Simulation summary

fluorinated (001)-oriented m-HfO2 slab with 7.6 bridge-bonded F atoms per nm², F atom (bonded to C, and to Hf of the surface) of intact adsorbed CHF3, θ = 0.95 nm⁻²
functional: HSE06 ΔSCF on r²SCAN+rVV10 geometries
remark: its lab check passed, but had no case like this; one of several forms of this termination; the surface is metastable, as it has a lower form
EB(F 1s) (adsorbate-free surface E_vac = 0, calibrated to one experimental line): 693.91 eV

CH3CH2I* → CH2CH2I* + H* on Mo(110) precovered with 1.8 CH2CHCHCH2/nm², slab cell with a surface area of 1.12 nm²
functional: RPBE//rev-vdW-DF2
remark: not checked against measurements; an adsorbed state may be short-lived; the layer has a lower arrangement that the search missed
reaction energy at infinite separation of the adsorbed species: 0.08 eV

amorphous In-Ga-Zn-O (In:Ga:Zn = 2:1:3), O atom (neighbours Zn at 1.95 Å (which has 4 O), Zn at 2.02 Å (5 O), Zn at 2.11 Å (5 O), In at 2.19 Å (5 O)), non-defective cell, melt-quench realization 2, spectrum broadened by 1 eV, photon energies calibrated using the experimental ZnO peak
functional: LAK with a full core hole on r²SCAN geometries
remark: not checked against measurements; a learned potential made the glass
σ_peak (O K-edge absorption, 1st of 2 peaks): 1.23 Mb
oxygen K-edge photoabsorption cross section at peak 2 of 2: 0.45 Mb

aqueous [Zr(C10H14N2O8)(H2O)2]²⁺, dodecahedral, singlet, ligand bound by 2 amine N and 4 carboxyl O, protonated at carboxyl O ×2; ligand, in any protonation state: ethylenediaminetetraacetate
functional: B3LYP-D4/C-PCM with no outer waters
minimum Zr–O_carboxyl bond distance: 2.074 angstrom
longest bond distance between Zr and a carboxyl O of the ligand: 2.250 angstrom
shortest amine N–Zr bond: 2.471 angstrom
longest ligand Zr–N(amino) bond distance: 2.486 angstrom
distance from Zr to the nearest coordinated water oxygen: 2.262 angstrom
maximum Zr–O distance to coordinated water: 2.296 angstrom

rhombohedral lanthanum aluminium oxide, hafnium substituting for aluminum paired with an oxygen vacancy defect, charge +1, atom: Hf with 5 O at 2.01 to 2.03 Å, part of the defect
functional: r2SCAN
remark: the vacancy's electrons may be shared out unevenly
ground-state partial charge on hafnium from Bader analysis: 1.84 e

CuAu-I ordered In0.5Ga0.5As, beryllium substituting for gallium, alloy with ordered site occupancies, energetically preferred defect structure taken separately for each charge
functional: HSE06
remark: not checked against measurements
ΔEf (q = -1, EF = E_VBM) at a hydrostatic volume change ΔV/V0 = -1.5%: -90 meV
ΔEf (q = -1, EF = E_VBM) at a hydrostatic volume change ΔV/V0 = +1.5%: 85 meV
strain-induced shift in formation energy under -2% in-plane biaxial strain on (001), q = -1, EF = E_VBM: -204 meV
strain-induced shift in formation energy under +2% in-plane biaxial strain on (001), q = -1, EF = E_VBM: 146 meV
formation energy at -1% strain under uniaxial stress along [100] (tetragonal axes) relative to the unstrained crystal, charge state -1, Fermi level at the valence band maximum: -87 meV
formation energy at +1% strain under uniaxial stress along [100] (tetragonal axes) relative to the unstrained crystal, charge state -1, Fermi level at the valence band maximum: 10 meV

antipolar orthorhombic (Pbca) HfO2 with uncompensated vacancies on 1.56% of the O sites, clamped to the polar phase's (001) plane at 0% biaxial strain, in its own lowest orientation, Hf32O63 cell
functional: PBEsol
remark: not checked against measurements
min(apc, bpc, cpc): 4.993 angstrom
intermediate pseudo-cubic cell parameter: 5.017 angstrom
longest cell edge in the pseudocubic setting: 5.227 angstrom

one additional B atom incorporated in an amorphous Ta4N5 matrix, in one cell, at the highest saddle of the easiest endless path, with nearby atoms N 1.44, N 1.46, Ta 2.36, Ta 2.39, Ta 2.41, Ta 2.62, Ta 2.77 Å away, without zero-point energy
functional: r2SCAN
remark: not checked against measurements; a most stable site has a host atom moved to another place, and a lower one may have been missed; the chain of hops may not join up in DFT; for H in metallic glasses such barriers are mostly above the measured ones; a learned potential made the glass
diffusion barrier: 3.38 eV

(100) surface of β-ZrF4 with one ZrF4 unit added, reaction Zr* + 4 F* + 2 iPrOH(g) → ZrF2(OiPr)2(g) + 2 HF(g) at the added Zr atom (originally bonded to 6 F), 1.54 nm² slab cell
functional: RPBE//r²SCAN+rVV10
remark: r2SCAN+rVV10 missed its lab check on which materials etch
overall reaction energy, normalized per atom removed: 0.74 eV

amorphous In-Ga mixed oxide with a molar In-to-Ga ratio of 1:1, O atom (bonded to 2 In and 1 Ga; 3.06 Å from the defect) at an O vacancy (charge +2; the missing O was bonded to 3 Ga; nearest metals Ga at 2.0 Å, Ga at 2.2 Å, Ga at 2.3 Å, Ga at 3.2 Å and In at 3.5 Å)
functional: HSE06 on r²SCAN geometries
remark: such values missed their lab check; a learned potential made the glass
¹⁷O NMR quadrupolar coupling parameter C_Q: 4.65 MHz

reaction Ir(C2H4)2Cp(g) + 9/4 H2O(g) → Ir(s) + 7/8 CpH(g) + 7/4 C2H4(g) + 9/8 CO2(g) + 21/8 H2(g)
functional: ωB97M(2) with measured sublimation enthalpies
remark: the same calculation in ωB97M-V missed its lab check
ΔH_298K for the reaction: 1.61 eV

diamond cubic Si (Fd-3m), Pt on Si's site next to Se on Si's site, net spin 0 μB at charge +2 and 1 μB at charge +1
functional: DD-r²SCAN
remark: such values missed their lab check
photoluminescence linewidth at 0 K for recombination of a conduction-band electron with the defect in charge state +2: 0.11 eV

C-doped AlP (F-43m, 3.8×10²⁰ cm⁻³, 1.56% of P sites substituted), regularly spaced neutral dopants, constrained to the pristine r2SCAN cell, no SO coupling
functional: LAK on r²SCAN geometries
remark: not checked against measurements
number of free holes per dopant atom: 1

an O vacancy with added 2 H near the interface of Al2O3 on 4H-SiC(0001), 0.8 Å into the amorphous Al2O3 from interface 1, the Si face, (0001), of 4H-SiC against Al2O3
functional: r2SCAN
remark: one site in one model; includes a wider rearrangement of the stack; not checked against measurements
ΔEr for passivation at EF = (Ec + Ev)/2 of 4H-SiC (atoms exchanged with H2 molecules, negative = exothermic): -0.07 eV

the reaction Al(C2H5)Cl* → Al(C2H5)* + Cl* on Al-terminated Ni2Al3(10-11)
functional: rev-vdW-DF2
remark: this method missed its lab check
transition-state energy relative to the adsorbed reactant: 0.03 eV

Si dangling bond (backed by three C) with added Br near the interface of nitrided SiO2 on the polar faces of 4H-SiC, interface 1, nitrided SiO2 against the Si face ((0001)) of 4H-SiC, 0.7 Å into the 4H-SiC
functional: HSE06
remark: one site in one model; shallow levels aren't counted; a lower structure may be missing; its depth differs with its charge
thermodynamically stable charge state over the entire 4H-SiC band gap: 0.00 e

clean hexagonal La2O3(0001), ordered monolayer of C6H6O (R-OH → RO* + H*, R = phenyl, H* on a surface anion)
functional: rev-vdW-DF2
remark: not checked against measurements; a small difference, which magnifies errors; at one density or more, includes a rearrangement of the surface
grafting energy per additional molecule between grafting densities of 2.99 and 3.74 nm⁻² (negative = favourable): -2.2 eV
grafting energy per additional molecule between grafting densities of 3.74 and 4.99 nm⁻² (negative = favourable): -1.2 eV

RuO2 (P42/mnm), C trapped at a vacancy of O
functional: r²SCAN+rVV10 on rescaled r²SCAN geometries
remark: not checked against measurements; run without spin, though r2SCAN would give the crystal moments
log₁₀(N_vac/N_host) for a trapped C fraction of 0.5 at T = 100 °C: -38.3
log₁₀(N_vac/N_host) for a trapped C fraction of 0.5 at T = 400 °C: -21.4
log₁₀(N_vac/N_host) for a trapped C fraction of 0.5 at T = 800 °C: -13.6

θ-aluminum(III) oxide, magnesium substituting for aluminum paired with an aluminum vacancy defect, charge -1, spin 3/2, on the Al site with 4 O at a mean 1.77 Å and the Al site with 6 O at a mean 1.93 Å, about Cs symmetry, nucleus: Al with 6 O at 1.85 to 1.95 Å, part of the defect, 3.6 Å from the atom with the most spin
functional: PBEsol on HSE06 geometries
remark: the ground state is unsure; the isotropic part lacks core polarization
a_iso(²⁷Al): -3.91 MHz
axial part b of the aluminum-27 hyperfine interaction (A∥ = A_iso + 2b): -0.24 MHz

amorphous In-Ga-Zn oxide (In:Ga:Zn = 5:1:6), H atom (of a hydroxyl; nearest O at 0.974 and 2.00 Å; its O has Ga at 1.96 Å (which has 5 O), In at 2.18 Å (6 O), Zn at 2.33 Å (5 O)) at interstitial H (charge -1; as a hydroxyl; nearest metals Zn at 2.4 Å, Zn at 2.4 Å, Zn at 2.4 Å, Ga at 2.6 Å and In at 2.7 Å)
functional: HSE06 on r²SCAN geometries
remark: such values missed their lab check, which had only other elements; a learned potential made the glass; it may ionize in a larger cell; metals trap two of the electrons, and in HSE06 such forms are almost never as stable as charge +1; includes a lasting rearrangement of the glass
²H NMR quadrupolar coupling parameter C_Q: 0.264 MHz
electric field gradient asymmetry parameter: 0.04

In vacancy in the interfacial region of pseudomorphic In0.5Ga0.5As on InP(001), interface 1, 2.2 Å into In0.5Ga0.5As, 4×As coordination
functional: r2SCAN
remark: one site in one model; shallow levels aren't counted; the defect moves or rebonds away from this site
sole stable charge state within the In0.5Ga0.5As band gap: 1 e

2H-aluminium nitride, lithium substituting for aluminum, charge -1, spin 1/2, about C3v symmetry, nucleus: Al with 4 N at 1.87 to 1.91 Å, 1.89 Å from the atom with the most spin, mean of 3 alike
functional: DD-PBE0 on HSE06 geometries
remark: the isotropic part lacks core polarization
a_iso(²⁷Al): -26.6 MHz
axial part b of the aluminum-27 hyperfine interaction (A∥ = A_iso + 2b): 1.01 MHz

fluorinated rutile SnO2(110), with 9.3 F per nm², reaction Sn* + 4 F* + 3 CH4(g) → Sn vacancy + SnF(CH3)3(g) + 3 HF(g) at a top Sn atom (originally bonded to 5 O and 1 F), 1.29 nm² cell
functional: HSE06-D3(BJ)//r²SCAN+rVV10
remark: r2SCAN+rVV10 missed its lab check on which materials etch; sensitive to the slab's thickness
overall reaction energy, normalized per atom removed: 7.42 eV

reaction Ru(dmbd)(CO)3* → Ru(CO)3* + dmbd* on Al-terminated RuAl(100) precovered with 14.9 Al per nm², 1.61 nm² cell, dmbd: 2,3-dimethylbutadiene
functional: r²SCAN+rVV10//rev-vdW-DF2
remark: the same calculation in rev-vdW-DF2 missed its lab check on clean surfaces' barriers; the barrier may be far too high, as the path may not begin at the reactant's lowest pose; the layer is metastable; only an estimate, as no saddle converged; the clean surface's value is doubtful; further bonds break past the saddle; it binds differently on the clean surface
ΔEa,app (covered − clean), with gas-phase reference states: -0.06 eV

OH-terminated α-cristobalite SiO2(101), 4.9 single SiOH/nm², reaction O-GaEt2* → O-Ga(CH2CH2)* + C2H6 (hydrogen transfer between ligands; following O-H* + GaEt3 → O-GaEt2* + C2H6; the grafted Ga is bonded to one O and one OH of the surface), in-plane supercell area 1.63 nm²
functional: r²SCAN+rVV10
ΔZPE of reaction (to separated products): -0.10 eV

the reaction SiBr2(CH3)2* → SiBr2CH3* + CH3* on W(110)
functional: harmonic transition-state theory on rev-vdW-DF2
remark: this method missed its lab check on barriers; the path may rise further; only an estimate, as no saddle converged; further bonds break past the saddle
log10(k1/s⁻¹), forward step, T = 200 °C: 7.7
log10(k1/s⁻¹), forward step, T = 300 °C: 8.5
log10(k1/s⁻¹), forward step, T = 400 °C: 9.0
log10 of the backward rate constant in site⁻¹ s⁻¹ at 300 °C and unit coverages: -5.7
log10 of the reaction probability per gas-surface collision at 300 °C: -0.8

amorphous MgAl2O4 network, one Ne atom, at one cell's bottleneck, in a ring of 5 Al and 5 O atoms, centred 1.16 Å from the nearest atom of the undisturbed glass, closest contact Ne to Al 2.15 Å
functional: PBE0-D3(BJ) on r²SCAN+rVV10 geometries
remark: not checked against measurements; a learned potential made the glass; bonds of the glass change
percolation barrier for permeation through the glass, measured from the free gas: 2.90 eV
diffusion energy barrier ΔE_diff (top of the easiest pathway through the glass, with the lowest-energy site as zero): 2.36 eV

diamond-cubic Ge (Fd-3m), vanadium (V, which isn't a vacancy) on Ge's site, at the measured lattice, charge -1, spin 1, about Td symmetry, nucleus: Ge with 4 Ge at 2.44 to 2.45 Å, 4.02 Å from the atom with the most spin, mean of 12 alike
functional: r²SCAN on HSE06 geometries
integrated spin magnetization in the atom's Voronoi volume: 0.002 electrons

an As dangling bond (backed by two Ga and one As) with added OH near the interface of Al2O3 on As-terminated GaAs(001), 1.2 Å into the GaAs from interface 2, the lower As-terminated (001) face of GaAs against Al2O3
functional: r2SCAN
remark: one site in one model; shallow levels aren't counted; a lower structure may be missing; the passivant doesn't stay bonded at the defect; the defect moves or rebonds away from this site; its depth differs with its charge
sole stable charge state within the GaAs band gap: -2 e

system of one B atom and a single unsupported 1H-WS2 sheet without defects
functional: r²SCAN+rVV10
remark: r2SCAN+rVV10 missed the one such barrier measured; bonds of the sheet break open
energy at the permeation saddle point (free-atom limit taken as zero): -1.57 eV

Ga/Lu co-doped rocksalt AlN with 4.17% Ga and 4.17% Lu on the cation sites, fully relaxed, single Al44Ga2Lu2N48 SQS
functional: LDA
remark: the same calculation in r2SCAN+rVV10 missed its lab check
energy relative to the wurtzite-type (B4) structure: 235.0 meV per formula unit

zinc-blende GaAs (F-43m), Be on Ga's site next to Ga on As's site, charge +1
functional: r2SCAN
remark: such values missed their lab check; the ground state's spin is unsure; one k-point can split like atoms by about 0.3 eV
initial-state As 3d BE shift vs. pristine bulk (one atom, 2.6 Å from defect center): 0.14 eV
initial-state As 3d core-level binding-energy shift relative to the perfect crystal, averaged over 2 atoms 2.9 Å from the defect center: 0.08 eV
initial-state As 3d core-level binding-energy shift relative to the perfect crystal, averaged over 2 atoms 4.1 Å from the defect center: 0.17 eV
initial-state As 3d core-level binding-energy shift relative to the perfect crystal, averaged over 2 atoms 4.5 Å from the defect center: 0.42 eV
initial-state As 3d core-level binding-energy shift relative to the perfect crystal, averaged over 2 atoms 5.2 Å from the defect center: 0.25 eV
initial-state As 3d BE shift vs. pristine bulk (one atom, 5.5 Å from defect center): 0.42 eV